An O atom (bonded to 3 In and 1 Zn at 2.01 to 2.24 Å) in amorphous mixed oxide of indium, gallium and zinc in the atomic proportions 2:1:2 (pristine, quenched model 6) was studied in HSE06 on r²SCAN geometries (remark: such values missed their lab check; a learned potential made the glass; the sign means little, as η is near 1), where its quadrupole coupling C_Q of ¹⁷O equals -2.50 MHz.

Within GGA-PBEsol, a single Ta adatom on monolayer h-BN under 3% of biaxial tension (remark: the same calculation in r2SCAN+rVV10 missed its lab check on barriers) is found to have a hopping diffusion barrier in the easiest direction of 0.387 eV.